ZrPtGe in F-43m, cubic; HSE06 hybrid DFT; computed largest energy gap near the Fermi level: 1.628 eV; computed gap between the highest occupied and lowest unoccupied levels: 1.628 eV
BN, Ge incorporated on the B sublattice (GeB) in a sheet, 1 of 16 replaced; HSE06 hybrid DFT (remark: doubtful); electron affinity (EA): 3.6 eV
LiCrPBr(11-20) in P3m1, trigonal, 7.0 Å thick; DFT (PBEsol); total magnetic moment per atom: 0.8 μB/atom
VCo2Sn(110) in Fm-3m, cubic, 4.2 Å thick; DFT-LDA; total magnetic moment per atom: 0.0 μB/atom
lacunar spinel V4GaS8(001) in F-43m, cubic, 14.4 Å thick; r2SCAN meta-GGA (remark: doubtful); work function: 5.2 eV
rock-salt RbBr, neutral vacancy on the Br sublattice (VBr), periodic cell with 32 atoms; HSE06 hybrid DFT (remark: doubtful); net magnetic moment of the simulation cell (spin only): 1 Bohr magnetons
Ge7C in P-43m; DFT (PBE); heat of formation: 0.3 eV atom⁻¹
GeSb2STe3 in R3m, rhombohedral; LDA (VWN); computed lowest direct bandgap: 0.310 eV
BaCu2As2(100) in I4/mmm, tetragonal, 6.3 Å thick; DFT (PBEsol); average nearest-neighbor distance ⟨d_NN⟩: 2.538 angstrom; distance between the top and bottom atomic planes of the slab: 4.523 angstrom; shortest nearest-neighbor distance: 2.315 angstrom
ScGaAlN3(110) in I4mm, tetragonal, 6.5 Å thick; DFT (PBEsol); surface energy: 1.1 J/m2
Pt2GaSb in Pmn21, (100) surface, 7.6 Å film; DFT (PBEsol); average nearest-neighbor distance ⟨d_NN⟩: 2.512 angstrom; distance between the top and bottom atomic planes of the slab: 6.370 angstrom; shortest nearest-neighbor distance: 2.465 angstrom
InAl2P3(100) in Cmc21, orthorhombic, 6.0 Å thick; MACE-MPA-0 (machine-learned potential); surface energy: 0.7 J/m2
SiGe in Pmm2, As substituting for Ge (next to 4 Si), 1 in 16; rev-vdW-DF2; computed largest energy gap near the Fermi level: 0.330 eV; computed gap between the highest occupied and lowest unoccupied levels: 0.000 eV; vs measured: Si0.5Ge0.5 (alloy, amorphous): optical gap = 1.45 eV (film, hydrogenated a-Si,Ge:H, about 50 at.% Ge, glow discharge, Tauc plot)
Sr2CuO3 in Immm; DFT (PBEsol); electronic DOS in a window of about ±0.4 eV centered on the Fermi energy: 0.122 states/eV per atom
WGeSi in I4mm, tetragonal, Bi incorporated on the Ge sublattice (BiGe), 1 of 9 replaced; DFT (PBEsol); cell length a: 3.281 angstrom; cell parameter along the c axis: 8.137 angstrom; average bond length at the dopant site (10 nearest neighbors): 2.772 angstrom; change in average atomic volume: 3.051 %
YScTa2O8 in P2, monoclinic; DFT (PBEsol); static dielectric constant κ: 23
anhydrite (CaSO4) in Cmcm, orthorhombic, (001)-oriented surface, 10.5 Å thick; PBEsol0; VBM depth below vacuum: 8.8 eV
ordered Al0.75In0.25Sb in P-43m, cubic, neutral Al-on-Sb antisite (AlSb), periodic cell with 32 atoms; r2SCAN meta-GGA (remark: doubtful); net magnetic moment of the simulation cell (spin only): 0.249 Bohr magnetons; maximum spin magnetic moment on a single atom: 0.014 Bohr magnetons
trigonal BaSi2(11-20) in P-3m1, trigonal, 6.1 Å thick; DFT-LDA; electronic DOS in a window of about ±0.2 eV centered on the Fermi energy: 0.502 states/eV per atom
NaBaBi in P-62m, (10-10) surface, 7.4 Å film; HSE06@PBE; computed lowest direct bandgap: 0.722 eV
IrCu2Al3 in C2/m, monoclinic, Cd incorporated on the Al sublattice (CdAl) (14-fold site), 1 of 12 replaced; DFT-LDA (remark: doubtful: it includes the strain energy of another functional's geometry); substitution energy: 0.8 eV
ordered Ba0.5Sr0.5F2 in R-3m, rhombohedral; DFT-LDA; conduction-band effective mass: 0.47 m_e
B2 AlPd(110) in Pm-3m, cubic, 8.6 Å thick; DFT (PBE) (remark: doubtful: it includes the strain energy of another functional's geometry); surface energy: 1.1 J/m2
ordered Zr0.5Ti0.5O2(100) in Pmma, orthorhombic, 3.9 Å thick; RPBE (remark: doubtful: it includes the strain energy of another functional's geometry); surface energy: 0.4 J/m2